Simulation summary

We ran RPBE on the (110) surface of Ti4NiBi2 (space group I4/mcm) (remark: on (110), with the saddle 0.08 eV below the gas) and found that its RPBE energy barrier for dissociative chemisorption of H2O(g) is 0.00 eV. When a (13-1)-oriented surface of AgAu4Sn (space group C2/m) is calculated with RPBE (remark: on (13−1), O next to Sn, H to Au), the RPBE energy barrier for dissociative chemisorption of H2O(g) is 1.47 eV, the DFT-RPBE transition state energy for dissociative chemisorption of H2O is 1.47 eV and the RPBE dissociative adsorption energy of H2O (adjacent fragments) is 0.84 eV. We ran RPBE on a (0001)-oriented surface of Mg3ZrCu8 (space group P3m1) (remark: on the Mg side of (0001), O next to Mg, H to Cu) and found that its RPBE energy barrier for dissociative chemisorption of H2O(g) is 0.26 eV, its RPBE energy barrier for H2O dissociation from the molecularly adsorbed state is 0.67 eV and its DFT-RPBE transition state energy for dissociative chemisorption of H2O is 0.26 eV. When a (100)-oriented surface of rock-salt ZrN is calculated with RPBE (remark: on (100), with the saddle 0.05 eV below the gas), the RPBE energy barrier for dissociative chemisorption of H2O(g) is 0.00 eV. We ran RPBE on a (11-1)-oriented surface of Y2O2(O2) (space group C2/m) (remark: on (11−1), with the saddle 0.33 eV below the gas) and found that its RPBE energy barrier for dissociative chemisorption of H2O(g) is 0.00 eV.